Calculated properties

Within HSE, a Si vacancy near the interface of nitrided SiO2 on 4H-SiC(11-20) (2.2 Å on the 4H-SiC side of interface 1) (remark: one site in one model; shallow levels aren't counted; a nearby site is lower; a lower state of another sort isn't counted; the defect moves or rebonds away from this site; includes a wider rearrangement of the stack) is found to have an equilibrium charge state for EF = E_VBM of 4H-SiC of 2 e and a stable charge q for a Fermi energy at the 4H-SiC conduction-band edge of -3 e.